First-principles data

PrCd3P3 [P63/mmc] was studied in r2SCAN, where its highest phonon frequency equals 357 cm-1, its highest longitudinal phonon frequency at gamma equals 321 cm-1, its mean phonon frequency equals 161 cm-1, its Debye temperature of the mean phonon frequency equals 310 K, its widest phonon gap equals 27 cm-1 and its zero point energy equals 30.0 meV/atom.
AgFe(CO₃)₂ [R3̄] was studied in r²SCAN+U, where its rms displacement along one axis at 0 K (Ag) equals 0.045 Å, its rms displacement along one axis at 0 K (Fe) equals 0.041 Å, its rms displacement along one axis at 0 K (C) equals 0.051 Å and its rms displacement along one axis at 0 K (O) equals 0.060 Å.
Within r²SCAN+rVV10, CuPt-ordered In2AsP [R3m] (at 600 K) is found to have a lattice thermal conductivity (a) of 12 W/(m K), a lattice thermal conductivity (b) of 12 W/(m K) and a lattice thermal conductivity (c) of 12 W/(m K).
Within r²SCAN+rVV10, Ca6TeSe5 [C2/m] is found to have a mean on site force constant (Ca) of 77 N/m, a mean on site force constant (Te) of 99 N/m and a mean on site force constant (Se) of 82 N/m.